{"compound": "formation of AlH* and N(CH₃)₃* from AlH(N(CH₃)₃)* on the (110)-oriented Mo surface", "method": "optB88-vdW//rev-vdW-DF2", "remark": "this method puts whole depositions too far uphill", "surface reaction energy ΔE, each adsorbate in its own cell [eV]": 0.43}
{"compound": "RhCl₂* dissociation to RhCl* + Cl* on CO/Rh(211) with 5.6 CO species/nm²", "system": "supercell area of 1.07 nm²", "method": "rev-vdW-DF2", "remark": "this method puts whole depositions too far uphill", "surface reaction energy ΔE, each adsorbate in its own cell [eV]": 0.03}
{"compound": "clean Ru(0001)", "system": "reaction Ru(dmpd)2 → C14H21Ru* + H* (by C-H scission; Ru(dmpd)2 = bis(2,4-dimethylpentadienyl)ruthenium) at a full inhibitor layer of bis(dimethylamino)dimethylsilane (bound by SiMe2(NMe2)2 → SiC6H17N2* + ½ H2; 1.9 per nm²), surface cell area 1.57 nm²", "method": "r²SCAN+rVV10", "remark": "not checked against measurements; a product has no bond to the surface, and might desorb; the inhibitors move aside, over an unknown barrier", "final-state energy with products adsorbed, relative to reactants at infinite separation [eV]": 0.68}
{"compound": "SiO₂ (amorphous, dried, strained exposed Si, 1.4 free OH/nm²)", "system": "reaction GeCl4 → GeCl3* + Cl*, surface cell area 1.45 nm²", "method": "HSE06-D3(BJ)//r²SCAN+rVV10", "remark": "not checked against measurements; one patch of a glass that a learned potential made; the slab has a lower form", "final-state energy with products adsorbed, relative to reactants at infinite separation [eV]": -1.06}
{"compound": "the reaction EtCpH* → (EtCp)* + H* on Si-terminated NiSi2(111)", "system": "EtCpH: 1-ethylcyclopentadiene", "method": "optB88-vdW//rev-vdW-DF2", "remark": "not checked against measurements", "surface reaction energy ΔE, each adsorbate in its own cell [eV]": 0.15}
{"compound": "CHCHCCCH₂CHC* → CCHCH₂CCCHC* + H* on Ir(111)", "method": "r²SCAN+rVV10//rev-vdW-DF2", "remark": "not checked against measurements", "surface reaction energy ΔE, each adsorbate in its own cell [eV]": 0.19}